Calculated properties

## IrSi (Pnma), MnP-type structure, axes b < a < c, in shear on (100) along [010], other stresses relaxed
r2SCAN results
bond distance r_Ir–Si (bond with the largest elongation, shear strain 0%): 2.554 Å
bond distance r_Ir–Si (bond with the largest elongation, shear strain 1.4%): 2.576 Å
bond distance r_Ir–Si (bond with the largest elongation, shear strain 3.5%): 2.616 Å
bond distance r_Ir–Si (bond with the largest elongation, shear strain 7%): 2.699 Å
bond distance r_Ir–Si (bond with the largest elongation, shear strain 10.5%): 2.804 Å
bond distance r_Ir–Si (bond with the largest elongation, shear strain 12.2%): 2.863 Å